Niobium at the zinc position in ZnTe (#181) (1/12 substitution) was studied in DFT-r2SCAN, where its computed widest gap near the Fermi level equals 0.620 eV and its computed gap between filled and empty levels equals 0.620 eV. Measurements on undoped ZnTe (cubic, F-43m) find a band gap of 2.26 eV (300 K).
Sn2Ge5Se2Te5 (Cm) was studied in CAM-B3LYP+SOC, where its computed widest gap near the Fermi level equals 2.419 eV and its computed gap between filled and empty levels equals 2.419 eV.
Phosphorus at the oxygen position (site 3 of 7) in La2Zr2GeO9 (#12) (1/18 substitution) was studied in GW (G0W0 from r2SCAN), where its computed widest gap near the Fermi level equals 1.880 eV and its computed gap between filled and empty levels equals 1.880 eV.
Within HSE12s, rhombohedral Bi2Te3 (R-3m) is found to have a computed widest gap near the Fermi level of 0.864 eV and a computed gap between filled and empty levels of 0.864 eV. When it is measured, the band gap is 0.13 eV (298 K).